First-principles data

CdPb₂Te₃ [No. 164] | N12-SX | calculated lowest direct band-gap energy E_dir 1.283 eV
Ti2MoRu [P4/mmm], neutral Mo-on-Ti antisite, 32-atom cell, from the pure elements | PET-OMat-S (machine-learned potential) | ΔEf 0.46 eV
AlRbPH [No. 186], (112̄0) slab, 9.9-Å-thick slab | HSE06 | calculated energy band gap 2.39 eV
Co₄FeGe [No. 12] | SevenNet-l3i5 (machine-learned potential) | lowest optical-branch frequency at the BZ center (negative for an imaginary mode) 94.36 cm⁻¹
AgScTe₂ [No. 164], (101̄0) slab, 10.8-Å-thick slab | HISS+SOC | ionization energy 5.73 eV
Ge2SbAsF10 [P1] | rev-vdW-DF2 | effective mass of electrons 1.13 m0
ZnCd₂MgTe₄ [No. 25], point defect v(Mg) (q = 0), 32-atom supercell | r2SCAN | average outward relaxation of the first-neighbor shell around the defect -0.199 Å | largest displacement of a host atom 0.239 Å
Zn₃Li₃Cu₈ [No. 12] | PET-MAD-S 1.6 (machine-learned potential) | formation energy from the elements -0.11 eV atom⁻¹